1. amorphous In-Zn oxide (In:Zn = 2:1), O atom (neighbours Zn at 2.18 Å (which has 4 O), In at 2.21 Å (6 O), In at 2.23 Å (5 O), In at 2.28 Å (6 O)), defect-free, quenched sample 5, 1 eV broadening, energy scale calibrated to ZnO's measured peak: LAK with a full core hole on r2SCAN geometries (remark: not checked against measurements; a learned potential made the glass) peak cross-section of the O K-edge absorption (1st of 3 peaks) 1.00 Mb, peak cross-section of the O K-edge absorption (2nd of 3 peaks) 0.60 Mb, peak cross-section of the O K-edge absorption (3rd of 3 peaks) 0.42 Mb
2. loss of one H atom from adsorbed CHNH2 to the Pt(111) surface, leaving CNH2* and H*: harmonic transition-state theory on RPBE//rev-vdW-DF2 log10 of the forward rate constant in s⁻¹ (200 °C) 9.1, log10 of the forward rate constant in s⁻¹ (300 °C) 10.0, log10 of the forward rate constant in s⁻¹ (400 °C) 10.7, log10 of the backward rate constant in s⁻¹ (300 °C, per site at unit coverages) 2.6
3. AlNi (Pm-3m), vacancy-assisted Sc migration, substitutional on the Al site, paired with an Al vacancy, chemical potentials limited by the elemental phases or spontaneous vacancy formation, competing compounds neglected: PBEsol on r2SCAN geometries (remark: the same calculation in r2SCAN missed its lab check; an upper bound; diffusion in real samples may be far faster) activation energy of diffusion with equilibrium vacancies (Ni-rich) 2.69 eV, activation energy of diffusion with equilibrium vacancies (Al-rich) 3.81 eV
4. solution-phase oxidation by HO2⁻ of the Si–Si linkage in Si(OH)3–Si(SiH3)3 (a cluster mimicking silicon, with water as solvent), 3 additional explicit water molecules, 1 M etchant, stepwise oxidation: ωB97M-V/SMD//B3LYP-D4 (remark: this method missed its lab check) Gibbs energy barrier at 25 °C (largest rise from the reactants or any minimum reached first) 40.6 kJ/mol, log10 of the Eyring rate per bond in s⁻¹ (25 °C, 1 mol/L of etchant) 5.7, log10 of the second-order Eyring rate constant per bond in L mol⁻¹ s⁻¹ (25 °C, dilute limit) 9.7
5. gaseous C5Me5H, name: pentamethylcyclopentadiene: G0W0@ωB97X-D3(BJ)//ωB97X-D3(BJ) binding energy of occupied level 1 (counted from the highest, with levels of like energy grouped) 7.5 eV, binding energy of occupied level 2 (counted from the highest, with levels of like energy grouped) 9.8 eV, binding energy of occupied level 3 (counted from the highest, with levels of like energy grouped) 11.1 eV, binding energy of occupied level 4 (counted from the highest, with levels of like energy grouped) 11.4 eV, binding energy of occupied level 5 (counted from the highest, with levels of like energy grouped) 12.7 eV, binding energy of occupied level 6 (counted from the highest, with levels of like energy grouped) 12.9 eV
6. clean (010) face of orthorhombic NiSi (Pnma, shortest axis b), surface Ni atom (bonded to 4 Si, and to Zr of the adsorbate; 0.1 Å below the adsorbate-free surface's top heavy atom) beside intact adsorbed Zr(NMe2)4, surface coverage 0.44 nm⁻²: r2SCAN on r2SCAN+rVV10 geometries (remark: the thin slab distorts; the surface is metastable, as it has a lower form; partly dissociated, with a bond stretched by over 18%) Bader charge of Ni (ground state) -0.70 e, Bader charge of Ni (with the core hole, counting its charge) -0.28 e
7. α-Al2O3 (R-3c), (Hf(Al) + v(O)) complex, charge 0, spin 1/2, about C1 symmetry, nucleus: O with 4 Al at 1.84 to 1.98 Å, 3.15 Å from the atom with the most spin: PBEsol on HSE06 geometries isotropic ¹⁷O hyperfine coupling a -23.2 MHz, axial ¹⁷O hyperfine coupling b (A∥ = a + 2b) -3.32 MHz, quadrupole coupling eQVzz/h of ¹⁷O 1.95 MHz, net spin on the atom (in its Voronoi cell) 0.030 electrons
8. O vacancy with 2 N in place of 2 O beside it near the interface of orthorhombic HfO2(100) on amorphous SiO2, in o-HfO2, 0.7 Å away from interface 1: HSE06 (remark: one site in one model; the defect moves or rebonds away from this site) net spin moment (charge state -2) 0.00 μB
9. otherwise hydrogen-terminated Si(111) surface, band of the antisymmetric Si-H stretch of SiH3 bonded to Si (4 modes per cell) at the reacting site after the step Si2H6(g) → SiH3* + SiH3* (at two neighbouring top atoms (bare Si and bare Si)), in-plane cell area of 1.2 nm²: PBEsol (remark: the product may have lower forms) mean length of the stretching bonds 1.500 Å
10. O2 adsorbed on bare Ni(100), coverage 1.04 per nm², intact: vdW-DF2 (remark: the same calculation in r2SCAN+rVV10 missed its lab check; at best metastable, as a reacted form is lower in r2SCAN+rVV10) adsorption energy (negative if bound) -0.92 eV
11. perovskite SrTiO3 with 4 Ba for Sr in 8 formula units, one quasi-random cell, (110) film at 0% biaxial strain, space group Cc, pseudocubic axes a ≤ b: PBEsol (remark: the same calculation in r2SCAN+rVV10 missed its lab check; for one orientation of the dopants; the cell is polar, so this may be a frozen ferroelectric's response; r2SCAN+rVV10 missed a lab check of how strain shifts anatase's soft mode; omits the quantum motion that keeps real SrTiO3 non-polar) soft-mode frequency along a 135 cm-1, soft-mode frequency along b 135 cm-1, soft-mode frequency along c 91 cm-1, soft-mode share of the ionic permittivity along a 0.31, soft-mode share of the ionic permittivity along b 0.31, soft-mode share of the ionic permittivity along c 0.16
12. N diffusion along the Σ17 (410)[001] symmetric tilt grain boundary in fcc Cu: PBEsol (remark: the same calculation in r2SCAN missed its lab check) energy of the substitutional N above the most stable state of N there 0.77 eV, energy of the interstitial N above the most stable state of N there 0.00 eV
13. m-HfO2, (Ti(Hf) + N(i)) complex, charge -1, on the O site with 3 Hf at 2.04 to 2.14 Å, atom: O with 1 N at 1.46 Å, 1 Ti at 1.95 Å and 2 Hf at 2.17 to 2.72 Å, part of the defect: PBEsol ΔSCF on r2SCAN geometries (remark: such values missed their lab check) core-level O 1s binding-energy shift (relative to the mean over O's sites in the perfect crystal) 0.97 eV
14. amorphous phase of InGaZnO4, one Kr atom: r2SCAN+rVV10 (remark: not checked against measurements; a learned potential made the glass; in some cells a lower path may be missing, or the gas only turns or shifts at the saddle, or one of the path's saddles is unconfirmed, so the barrier may be too low, or the energy may include a settling of the glass) barrier to diffusion (highest point of the easiest path through the glass, relative to the lowest site, median over 5 cells) 2.83 eV, barrier to diffusion with zero-point energy (highest point of the easiest path through the glass, relative to the lowest site, median over 5 cells) 2.83 eV
15. Ni2Si (Pnma), Mn(Ni) defect, most favorable crystallographically distinct site: PBEsol on r2SCAN geometries (remark: not checked against measurements) solution energy (against bulk Mn and bulk Ni) 0.80 eV
16. α-cristobalite SiO2(101) with 4.9 single silanols per nm², gain peak (mostly the O-H stretch of weakly hydrogen-bonded OH bonded to Si; the higher in wavenumber of 2 such) in the infrared difference spectrum (after less before, reacting groups only, field normal to the surface, 20 cm-1 line width) of the step O-SiMe3* + BCl3 → O-BCl2* + SiMe3Cl (earlier: SiMe3(NMe2) binds at O-H and loses NMe2 as HNMe2), 1.6 nm² cell: r2SCAN+rVV10 (remark: such values missed their lab check in r2SCAN+rVV10; the product may have lower forms) harmonic wavenumber 3820 cm-1
17. IrSi thermal ALD (IrH(PF3)4 → SiH2Cl2 pulse sequence) on IrSi(011) (Si-terminated, b < a < c), doses: 10 Pa for 2 s then 100 Pa for 10 s, with 5 s purges: a mean-field microkinetic model on r2SCAN+rVV10//rev-vdW-DF2 (worse than guessing on published processes) (remark: this model missed its lab check; growth from the precursor alone may be false; some by-products' volatility is assumed; saturation is unsure, as dense layers rebuild the surface; no growth of IrSi; that may be false, as this functional puts deposition too far uphill; not yet steady) net Ir growth per cycle (400 °C) 0.038 atoms/nm², net Si growth per cycle (400 °C) 0.065 atoms/nm²
18. β-Si3N4, (Si(N) + Ti(Si)) complex, charge 0, spin 1/2, on the N site with 3 Si at a mean 1.73 Å, about Cs symmetry, nucleus: Si with 4 N at 1.71 to 1.75 Å, 3.48 Å from the atom with the most spin, mean of 2 alike: r2SCAN on HSE06 geometries net spin on the atom (in its Voronoi cell) 0.003 electrons
19. zinc-blende InP (F-43m), Pd on In's site, in its lowest form at each charge: HSE06 (remark: the spin is unsure) change in formation energy at a hydrostatic volume change of -1.5% (charge -1, Fermi level at the valence band top) -84 meV, change in formation energy at a hydrostatic volume change of +1.5% (charge -1, Fermi level at the valence band top) 79 meV, change in formation energy at -2% biaxial strain in the (001) plane in the most favourable orientation (charge -1, Fermi level at the valence band top) -285 meV, change in formation energy at +2% biaxial strain in the (001) plane in the most favourable orientation (charge -1, Fermi level at the valence band top) -104 meV, change in formation energy at -1% strain under uniaxial stress along [110] in the most favourable orientation (charge -1, Fermi level at the valence band top) -94 meV, change in formation energy at +1% strain under uniaxial stress along [110] in the most favourable orientation (charge -1, Fermi level at the valence band top) -60 meV
20. zircon (ZrSiO4), Ce(Zr) defect: HSE06 (remark: not checked against measurements) emission width at 300 K (hole capture at charge -1) 0.71 eV
21. a-Ga-Zn-O (cation ratio Ga:Zn = 1:2), O atom (bonded to 2 Ga and 1 Zn; 3.20 Å from the defect) at an O vacancy with one H 2.8 Å away (charge -1; as H on metal; the missing O was bonded to 3 Ga; the metals nearest to the vacant site are Ga at 1.5 Å, Ga at 1.6 Å, Ga at 2.5 Å, Zn at 3.3 Å and Zn at 3.7 Å): r²SCAN (remark: not checked against measurements; a learned potential made the glass; metals trap two of the electrons, and in HSE06 such forms are almost never as stable as charge +1; without the cell's charged background, about 0.2 eV higher per unit of positive charge; with the core hole its sign may differ) initial-state O 1s binding-energy shift (relative to its element's mean in the defect-free film) -0.11 eV, initial-state O 1s binding-energy shift (relative to the same atom without the defect) -0.64 eV
22. zinc-blende SiGe (F-43m), interstitial Cu, an ordered alloy, net spin 0 μB at charge +1 and 1 μB at charge 0: DD-r2SCAN (remark: such barriers missed their lab check, and real ones can be far lower) Marcus capture barrier (electron capture at charge +1) 0.98 eV
23. reaction 13/2 [AlH(CH3)2]2(g) + [NiCl2]2(g) → Ni2Al3(s) + 6 Al(CH3)3(g) + 4 Al(CH3)2Cl(g) + 13/2 H2(g): RPBE//rev-vdW-DF2 (remark: this method missed its lab check, putting depositions too far uphill) electronic reaction energy -5.37 eV, reaction free energy with each gas at 1 bar (200 °C) -11.64 eV, reaction free energy with each gas at 1 bar (300 °C) -12.84 eV, reaction free energy with each gas at 1 bar (400 °C) -14.04 eV
24. first intermediate in the aqueous cleavage of the Si-O bond of Si(OH)2F-OH by HF with HCl, 3 further explicit waters, etchant at 1 mol/L, its parts already together, associative path; at this point: adduct: ωB97M-V/SMD//B3LYP-D4 Si-O Wiberg bond order (bond to the leaving group) 0.64, intrinsic atomic orbital charge on the central Si 1.97 e, intrinsic atomic orbital charge on the leaving O -0.85 e
25. zinc blende GaN with Be on 8.33% of the cation sites and Ti on 8.33% of the cation sites, stress-free, one quasi-random Ga40Be4Ti4N48 cell: r2SCAN+rVV10 volume per cation site 22.15 Å³
26. a-In-Zn-O (cation ratio In:Zn = 1:1), O atom (bonded to 2 In and 2 Zn at 2.00 to 2.20 Å), pristine structure from quench run 6: r2SCAN with semicore states (remark: such values missed their lab check; a learned potential made the glass) quadrupole coupling C_Q of ¹⁷O 3.41 MHz
27. 4H-SiC, (P(C) + Ti(Si)) complex, 4H polytype, charge 0, spin 1/2, on the quasi-cubic site of C and the quasi-cubic site of Si, about Cs symmetry, nucleus: Si with 3 C at 1.86 to 1.87 Å and 1 P at 2.15 Å, 3.76 Å from the atom with the most spin, mean of 2 alike: DD-PBE0 on HSE06 geometries (remark: not fully relaxed) net spin on the atom (in its Voronoi cell) 0.013 electrons
28. zeta-Nb2O5, Zr(Nb) defect: HSE06 highest stable charge 1 e, lowest stable charge -1 e
29. an O vacancy with added H and F near the interface of SiO2 on the polar faces of 4H-SiC, 0.9 Å into the amorphous SiO2 from interface 1, the Si face, (0001), of 4H-SiC against SiO2: HISS (remark: one site in one model; its depth differs with its charge; not checked against measurements) binding energy (positive if bound) relative to a free H atom and a free F atom (charge 0 before and after) 7.07 eV, binding energy (positive if bound) relative to a free H atom and a free F atom (Fermi level at mid-gap of 4H-SiC) 7.07 eV, binding energy (positive if bound) relative to a free H atom and a free F atom (Fermi level at the CBM of 4H-SiC) 7.07 eV
30. gaseous La(vinyl)3⁻, doublet, anion of: trivinyllanthanum: ωB97X-D3(BJ) zero-point energy 3.248 eV
31. breaking of the Si-N bond by HF2⁻(aq) in SiN_x modeled as the cluster Si(NH2)2(OH)-NHSiH3, no further explicit waters, etchant at 1 mol/L, associative path: r2SCAN-D4/SMD//B3LYP-D4 (remark: this method missed its lab check; with so few waters the separated reactants lie too high, so the etchant seems too reactive) Gibbs energy of the reactant complex relative to the separated reactants (25 °C) 0.7 kJ/mol, Gibbs energy of the first transition state relative to the separated reactants (Si-F forms, 25 °C) 55.4 kJ/mol, Gibbs energy of the first intermediate relative to the separated reactants (adduct, 25 °C) -21.2 kJ/mol, Gibbs energy of the second transition state relative to the separated reactants (H transfer, 25 °C) 55.0 kJ/mol, Gibbs energy of the second intermediate relative to the separated reactants (adduct, 25 °C) 11.9 kJ/mol, Gibbs energy of the product complex relative to the separated reactants (25 °C) -39.9 kJ/mol
32. the gas-phase abstraction Cu(Me-amd) + CH3 → Cu(CH3NC(CH3)NCH2) + CH4, Me-amd: N,N'-dimethylacetamidinate: transition-state theory with Eckart tunneling on PBE0-D3(BJ)//ωB97X-D3(BJ) (remark: not checked against measurements; overstated, as the saddle lies below the reactants) log10 of the rate constant in cm³ molecule⁻¹ s⁻¹ (100 °C, high-pressure limit) -9.2, log10 of the rate constant in cm³ molecule⁻¹ s⁻¹ (200 °C, high-pressure limit) -9.3, log10 of the rate constant in cm³ molecule⁻¹ s⁻¹ (300 °C, high-pressure limit) -9.7, log10 of the rate constant in cm³ molecule⁻¹ s⁻¹ (400 °C, high-pressure limit) -10.2